Simulation summary

At the transition-state theory on rev-vdW-DF2//r²SCAN+rVV10 level, the reaction Ru(EtCp)2 → C14H17Ru* + H* (by C-H scission, on the surface's metal atoms; Ru(EtCp)2 = bis(ethylcyclopentadienyl)ruthenium) on pristine (100) surface of TiN (1.16 nm² periodic slab, gas held at 10 Pa) (remark: this method missed its lab check on sticking probabilities; crowded by its periodic images) shows a log kb (base 10, backward reaction, s⁻¹) at 250 °C of 7.0 and a log10 of the reaction probability per surface collision at 250 °C of -8.6.
At the transition-state theory on r²SCAN+rVV10 level, the reaction [C4H3N]H* + MoCl5 → [C4H3N]MoCl4* + HCl at a full inhibitor layer of pyrrole (bound by pyrrole → C4H4N* + ½ H2; 4.7 per nm²) on clean tungsten (110) surface (1.48 nm² periodic slab, gas held at 10 Pa) (remark: not checked against measurements; each molecule is taken to wait as the bound ion; from a constrained structure, not a true saddle; with estimated vibrations) shows a log kb (base 10, backward reaction, s⁻¹) at 400 °C of 10.3 and a log10 of the reaction probability per surface collision at 400 °C of 0.0.